DFT results

[rev-vdW-DF2] adsorbed TiF3 on Al-terminated Al3Ti(110): minimum Ti(ads)-Ti(surf) bond distance = 2.58 Å, shortest adsorbate-to-substrate Ti–Al bond distance = 2.81 Å, shortest adsorbate-to-substrate F–Al bond distance = 1.85 Å, longest intra-adsorbate Ti-F bond length = 2.04 Å
[rev-vdW-DF2] Ti(CH3NCH2) adsorbate on γ-phase TiAl(110) with Al termination: minimum Ti(ads)-Ti(surf) bond distance = 2.45 Å, shortest adsorbate-to-substrate Ti–Al bond distance = 2.66 Å, shortest adsorbate-to-substrate C–Al bond distance = 2.21 Å, shortest adsorbate-to-substrate N–Al bond distance = 1.96 Å, adsorbate Ti–C bond length = 2.22 Å, longest intra-adsorbate C-H bond length = 1.11 Å